DFT results

When polar orthorhombic (Pca2_1) ZrO2, Gd on 12.5% of cation sites, Si on 6.25% of cation sites, compensating O vacancies on 3.12% of O sites (stress-free, one Zr26Gd4Si2O62 SQS, monodomain, 1 = long axis, 3 = polarization direction with fluorite as the nonpolar reference) is calculated with DFT (PBEsol) (remark: not checked against measurements; the polar phase is strongly distorted), the piezoelectric constant d31 is 10.0 pm/V, the piezoelectric constant d32 is -3.6 pm/V, the piezoelectric constant d15 is 3.1 pm/V and the piezoelectric constant d24 is 19.5 pm/V.

When a free-standing (101) film of 2 cation layers cut from tetragonal (P42/nmc) ZrO2 (indexed on a 3.6 × 3.6 × 5.2 Å cell, with 4 H2O taken up on each face per 45 Å² cell) is calculated with r2SCAN on r2SCAN+rVV10 geometries (remark: the same calculation in r2SCAN+rVV10 missed its lab check), the surface energy (mean of both faces, relative to the crystal and free H2O at 0 K) is -0.35 J/m2 and the energy change from the bare film (per H2O taken up, negative if favorable) is -1.088 eV.

When the reaction 1/2 F2(g) → F(surface) on initially clean Cu(110) after adsorption of 22.3 F atoms per nm² (in-plane supercell area: 0.72 nm2) is calculated with rev-vdW-DF2//r2SCAN+rVV10 (remark: r2SCAN+rVV10 missed its lab check; a rebuilt layer, which a real surface needn't reach), the mean reaction energy (from zero up to this coverage) is -2.56 eV and the mean reaction energy (from 16.7 per nm² up to this coverage) is -2.31 eV.

When As on Ga's site in zinc-blende GaP [F-43m] (with the pure elements as reservoirs) is calculated with HSE06 hybrid DFT (remark: not checked against measurements), the formation energy with Fermi level in mid gap is 2.96 eV, the most stable charge with Fermi level in mid gap is 1 e, the formation energy with Fermi level at valence band top (charge +2) is 1.11 eV, the formation energy with Fermi level at valence band top (charge +1) is 1.83 eV, the formation energy with Fermi level at valence band top (charge 0) is 2.96 eV and the formation energy with Fermi level at valence band top (charge -1) is 5.12 eV.

When the reaction Ga (adatom) + In (top layer) → Ga (top layer) + In (adatom) (an adatom's exchange into the top layer) on bare InP(110) (1.47 nm² simulation cell) is calculated with transition-state theory on RPBE//r2SCAN+rVV10 (remark: not checked against measurements), the log10 of the rate constant of crossing the barrier in s⁻¹ (400 °C) is 4.4, the log10 of the rate constant of crossing the barrier in s⁻¹ (550 °C) is 5.8 and the log10 of the rate constant of crossing the barrier in s⁻¹ (700 °C) is 6.8.

We ran PBEsol ΔSCF on r2SCAN geometries on substitutional tin on the hafnium site paired with the oxygen self-interstitial in m-HfO2 (charge +2, atom: Sn with 7 O at 2.04 to 2.44 Å, part of the defect) (remark: such values missed their lab check, which had only other elements) and found that its core-level Sn 3d binding-energy shift (relative to Sn on Hf's site at charge 0) is 0.65 eV.

When a substrate-free layer, 0.67 nm thick, parallel to the (111) plane of Ir [#225] (slab of 3 atomic layers, ordered O adlayer (7.8 atoms/nm²) on the top surface, 300 K, transport along [1-21]) is calculated with RPBE on rescaled r2SCAN geometries (remark: not checked against measurements; functionals differ widely on its moments), the ballistic conductance per width (Fermi level shifted by -0.2 eV) is 13.0 G₀/nm, the ballistic conductance per width (Fermi level shifted by -0.1 eV) is 13.0 G₀/nm, the ballistic conductance per width (Fermi level shifted by +0.1 eV) is 14.2 G₀/nm and the ballistic conductance per width (Fermi level shifted by +0.2 eV) is 11.8 G₀/nm.

We ran HSE06 ΔSCF on r2SCAN geometries on Ag on Si's site in β-Si3N4 [P63/m] (charge -3, atom: N with 2 Si at 1.62 Å and 1 Ag at 2.24 Å, 2.2 Å from the defect) (remark: such values missed their lab check) and found that its core-level N 1s binding-energy shift (relative to the same site in the perfect crystal) is -3.63 eV and its core-level N 1s binding-energy shift (relative to the mean over N's sites in the perfect crystal) is -3.93 eV.

When Mg interstitial in a-InGaZnO4 (charge: +2, configurational average over supercells) is calculated with r2SCAN meta-GGA (remark: a learned potential made the glass), the Bader charge of Mg (at the start of migration) is 1.75 e, the net spin moment (at the start of migration) is 0 μB, the distance from Mg to its nearest atom (at the start of migration) is 1.98 Å and the strain energy of the glass (at the start of migration) is 2.77 eV.

We ran DD-PBE0 on H_i defect in amorphous In-Ga-Zn oxide, cation ratio In:Ga:Zn = 2:1:2 (structure 5, 161 atoms per cell) (remark: a learned potential made the glass; the activation energy is too high, to judge by measurements) and found that its long-range migration barrier from the deepest site (charge +1) is 1.47 eV.

We ran harmonic transition-state theory on r2SCAN+rVV10//rev-vdW-DF2 on Nb(CH3)Cl2* dissociation to NbCl2* + CH3* on NbSi2(10-12)-Si (remark: the same calculation in rev-vdW-DF2 missed its lab check on barriers; the surface itself rearranges) and found that its log10 of the forward rate constant in s⁻¹ (200 °C) is 4.2, its log10 of the forward rate constant in s⁻¹ (300 °C) is 5.8, its log10 of the forward rate constant in s⁻¹ (400 °C) is 6.9 and its log10 of the backward rate constant in s⁻¹ (300 °C, per site at unit coverages) is 3.3.

When P42/nmc tetragonal ZrO2, Cr on 18.8% of cation sites, compensating O vacancies on 4.69% of O sites (σ = 0, single SQS configuration, Zr26Cr6O61) is calculated with r2SCAN+rVV10 (remark: the tetragonal cell is distorted, and is tetragonal only on average), the effective coordination number of Cr is 5.3, the mean bond length of Cr is 1.983 Å, the effective coordination number of Zr is 6.7, the mean bond length of Zr is 2.144 Å, the effective coordination number of O is 3.3 and the mean bond length of O is 2.113 Å.

We ran unimolecular rate theory on PBE0-D3(BJ) on gaseous HCN (10 Pa in 100 Pa N2) (remark: the same calculation in ωB97M-V missed its lab check on main-group rates) and found that its log10 of an upper bound on the total one-step unimolecular decomposition rate in s⁻¹ (100 °C) is -63.5, its log10 of an upper bound on the total one-step unimolecular decomposition rate in s⁻¹ (200 °C) is -47.9, its log10 of an upper bound on the total one-step unimolecular decomposition rate in s⁻¹ (300 °C) is -37.8 and its log10 of an upper bound on the total one-step unimolecular decomposition rate in s⁻¹ (400 °C) is -30.7.

We ran BEEF-vdW on rev-vdW-DF2 geometries on an ordered monolayer of the carboxylic acid C13H26O2 (R-COOH → RCOO* + ½ H2, R = dodecyl) on clean Ru(0001) single-crystal surface (remark: this kind of calculation missed its lab check) and found that its packing density with the lowest energy per molecule (out of 3.97, 4.54 and 5.29) is 5.29 molecules/nm².

We ran binary-encounter-Bethe (BEB) theory on Hartree-Fock orbitals with an ωB97M-V threshold on gaseous Ga(OH) (name: hydroxogallium) (remark: not checked against measurements) and found that its total electron-impact ionization cross section at 70 eV is 4.88 Å², its total electron-impact ionization cross section at 100 eV is 4.85 Å², its total electron-impact ionization cross section at 200 eV is 4.10 Å², its total electron-impact ionization cross section at 500 eV is 2.66 Å² and its total electron-impact ionization cross section at 1000 eV is 1.72 Å².

When an ordered monolayer of the phosphonic acid C4H11O3P (R-PO(OH)2 → RPO3H* + ½ H2, R = butyl) on bare W(110) (3.54 molecules per nm², 1 per cell) is calculated with rev-vdW-DF2 (remark: this kind of calculation missed its lab check; such tilts were far too large), the tilt of the tails from the surface normal is 62 degrees.

When the reaction CH2* + O* → CH* + OH* on Mo(321) is calculated with r2SCAN+rVV10//rev-vdW-DF2 (remark: the same calculation in rev-vdW-DF2 missed its lab check), the activation barrier from the separately adsorbed reactants is 1.07 eV.

We ran HISS on the nitrogen interstitial in wurtzite ZnO (net magnetization 1 μB (q = +2), 2 μB (q = +1), metastable geometry for q = +2) (remark: one charge is never the lowest (negative U); such barriers missed their lab check, and real ones can be far lower) and found that its classical capture barrier from the configuration-coordinate curves (hole capture at charge +1) is 0.21 eV.

We ran HSE06 hybrid DFT on substitutional selenium on the oxygen site in hexagonal La2O3 (Wyckoff 1a site, coordinated by 6 La and 6 O, mean neighbour distance 2.94 Å) (remark: not converged with the cell's size; r2SCAN misplaces the host's 4f levels; the host's gap may be too narrow) and found that its transition level above valence band (0/-1) is 4.93 eV and its transition level below conduction band (0/-1) is 0.34 eV.

We ran r2SCAN meta-GGA on substitutional palladium on the aluminum site in alpha-Al2O3 (N↑ − N↓ equivalent to 0 μB at q = +1 and 1 μB at q = 0) (remark: such values missed their lab check) and found that its emission width at 0 K (electron capture at charge +1) is 0.72 eV and its emission width at 0 K (hole capture at charge 0) is 0.68 eV.

We ran r2SCAN meta-GGA on Ag migration by the interstitial mechanism in C [Fd-3m] (path: the lowest for long-range travel, charge 0) (remark: a change of spin could lower the barrier) and found that its migration barrier is 6.20 eV.

We ran PBEsol ΔSCF on r2SCAN+rVV10 geometries on an O atom (in Cl4HOSi2; bonded to H and Si; donating an H bond to O) of the adsorbed product of the step O-Si(SiCl3)Cl2* + H2O → O-Si(SiCl3)Cl(OH)* + HCl (earlier: Si2Cl6 binds at O-H and loses Cl as HCl; SiCl3 = trichlorosilyl) on amorphous InGaZnO4 with 6.9 OH per nm² (coverage 0.86 per nm²) (remark: not checked against measurements; one small patch, and a learned potential made the glass; the surface is metastable, as it has a lower form; the product may have lower forms) and found that its core-level O 1s binding-energy shift (relative to O bonded to 2 H in gaseous H2O) is -3.19 eV.

When SnRhHf [#190] (cell and coordinates from the r²SCAN meta-GGA) is calculated with PBEsol + Boltzmann transport with a constant relaxation time (remark: the same calculation in r2SCAN missed its lab check on Hall coefficients for a constant mean free path; so anisotropic that a polycrystal's value can lie far from the mean), the ordinary weak-field Hall coefficient at 295 K (negative if electron-like) (field along a) is -7.17 ×10⁻¹⁰ m³/C, the ordinary weak-field Hall coefficient at 295 K (negative if electron-like) (field along c) is -8.67 ×10⁻¹⁰ m³/C and the ordinary weak-field Hall coefficient at 295 K (negative if electron-like) (averaged over directions) is -7.67 ×10⁻¹⁰ m³/C.

We ran detailed balance with unit sticking on rev-vdW-DF2 on N2 adsorbed on the (110) facet of Al3Ti with Al as the terminating layer (remark: this method missed its lab check on binding energies) and found that its log10 of the desorption rate constant in s⁻¹ (200 °C) is 9.2, its log10 of the desorption rate constant in s⁻¹ (300 °C) is 10.5 and its log10 of the desorption rate constant in s⁻¹ (400 °C) is 11.4.